{"formula": "orthorhombic Cu13Au3", "sg": "Amm2, No. 38", "case": "neutral B_i center, 32-atom cell, Au-rich growth conditions", "xc": "r2SCAN+D3(BJ)", "E_form [eV]": 1.7}